Calculations on orthorhombic tin(II) chloride fluoride (SnClF) [Pnma] with the Bethe-Salpeter equation (on r2SCAN's bands) yield a total oscillator strength density of the lowest-lying bright exciton of 0.63 per nm³, an E(S1) − E(T1) of 688.2 meV, an oscillator strength f of the lowest-energy bright exciton, maximized over light polarization of 1.9 per nm³, a lowest singlet exciton binding energy from the Bethe–Salpeter equation of 0.471 eV and a first bright exciton energy above S1 of 0.000 meV.
With the Bethe-Salpeter equation (on r2SCAN's bands), we obtain for orthorhombic rubidium tetrachlorogallate (RbGaCl4) [Pnma] a total oscillator strength density of the lowest-lying bright exciton of 0.94 per nm³, an E(S1) − E(T1) of 347.0 meV, an oscillator strength f of the lowest-energy bright exciton, maximized over light polarization of 2.8 per nm³, a lowest singlet exciton binding energy from the Bethe–Salpeter equation of 1.621 eV, a first bright exciton energy above S1 of 295 meV and an energy spacing from the lowest singlet exciton (S1) to the first nondark one of 0.000 meV.